r2SCAN meta-GGA gives the gallium–magnesium complex (GaSi–MgSi) in 4H-silicon carbide (4H polytype, charge -1, Cs symmetry, local vibrational mode: the 3rd highest of 3, mostly of atoms other than the defect's Mg, in a phonon gap) (remark: the ground state's spin is unsure) a fractional contribution to the mode kinetic energy from a C neighbour 2.13 Å away from the Mg of the defect of 0.61, a largest single-atom fractional contribution to the kinetic energy of the mode among 3 nearby silicon atoms of 0.09, a modal KE fraction (nearby Si, 2nd highest value of 3) of 0.06, a mode kinetic energy fraction on the 3rd-largest contributor of 3 nearby Si atoms of 0.06, a fraction of the mode's kinetic energy localized on the defect's Mg atom of 0.04 and a kinetic energy fraction of the mode localized on a C atom near the defect of 0.02. r2SCAN meta-GGA gives the calcium–silicon complex (CaGa–SiGa) in α-gallium(III) nitride (charge 0, C1 symmetry, local vibrational mode: the 9th highest of 9, in a phonon gap) a fraction of the mode's kinetic energy localized on the defect's Si atom of 0.42, a modal KE fraction (N neighbour, 1.80 Å from defect Si) of 0.12, a modal KE fraction (N neighbour, 1.79 Å from defect Si) of 0.06, a modal KE fraction (N neighbour, 1.78 Å from defect Si) of 0.06, a modal KE fraction (N neighbour, 1.72 Å from defect Si) of 0.03 and an inclination to the c axis of the motion of the silicon atom in the defect of 16 deg. r2SCAN meta-GGA predicts that the cadmium–phosphorus complex (CdIn–PIn) in zinc-blende indium(III) phosphide (charge +1, Cs symmetry, local vibrational mode: the 9th highest of 9 found about its light atoms, in a phonon gap) (remark: further local modes may be missing) has a fraction of the mode's kinetic energy on one P atom 2.23 Å from the defect P atom of 0.19, a fraction of the mode's kinetic energy localized on the defect's P atom of 0.18, a mode kinetic energy fraction on the largest contributor of the 3 P neighbors 2.27 Å from the defect's P of 0.13, a kinetic energy fraction of the mode localized on an In atom near the defect of 0.09, a fraction of the mode's kinetic energy on one P atom 2.27 Å from the defect P (2nd largest among 3 such atoms) of 0.03 and a 3rd largest fractional contribution to the kinetic energy of the mode among the 3 phosphorus atoms 2.27 Å from the defect's phosphorus atom of 0.03.